Simulation summary

We ran r2SCAN+rVV10 on MgZnNiPtS4 (Pc) and found that its net spin moment is 0.00 μB per atom.
We ran r2SCAN meta-GGA on Au₄CsLa (P4/nbm) and found that its net spin moment is 0.00 μB per atom.
When Ge₅SiSn (P1̄) is calculated with r2SCAN meta-GGA, the net spin moment is 0.00 μB per atom.
When CrNiSi₄Sm₂ (Pmmn) is calculated with r2SCAN meta-GGA (remark: 4f moments left out), the net spin moment is 0.00 μB per atom.
When Fe₃Ir₄Si (R3̄m) is calculated with r2SCAN meta-GGA, the net spin moment is 0.00 μB per atom.
When C₂N₄Zr (R3c) is calculated with r2SCAN+rVV10, the net spin moment is 0.00 μB per atom.
When Ba₂Cu₂Se₃ (P2₁/m) is calculated with r2SCAN meta-GGA, the net spin moment is 0.00 μB per atom.
When CaN₂SnZn (R3m) is calculated with r2SCAN meta-GGA, the net spin moment is 0.00 μB per atom.